DFT results

a Si dangling bond with two C back-bonds and one N back-bond near the nitridated SiO2/4H-SiC(11-20) interface (0.6 Å into the 4H-SiC from interface 1, total charge 0, reaction: Si-H + HF → Si-F + H2) was studied in DFT (r2SCAN) (remark: one path at one site in one model; the products have a lower arrangement; only H's modes are counted; not checked against measurements), where its zero-point correction to the forward barrier (with hydrogen) equals -0.131 eV, its zero-point correction to the forward barrier (with deuterium) equals -0.093 eV, its zero-point correction to the reverse barrier (with hydrogen) equals -0.050 eV, its zero-point correction to the reverse barrier (with deuterium) equals -0.035 eV, its zero-point correction to the reaction energy (with hydrogen) equals -0.081 eV and its zero-point correction to the reaction energy (with deuterium) equals -0.057 eV.